Calculated properties

When Ge on Zr's site in monoclinic ZrO2 (P21/c) (charge +1, spin 1/2, about C1 symmetry, nucleus: Zr with 7 O at 2.02 to 2.29 Å, 2.14 Å from the atom with the most spin) is calculated with DD-PBE0 on HSE06 geometries, the e²qQ/h (⁹¹Zr) is -23.6 MHz and the spin-up minus spin-down electron count in the atom's Voronoi cell is -0.014 electrons.